First-principles data

Crystal, Space group, System, Functional, Result
As1 C1 Th2, #227, (100) face, r²SCAN+rVV10, work function φ 2.95 eV
La6Ac2O10NF, Pm, -, r2SCAN, formation energy -3.50 eV per atom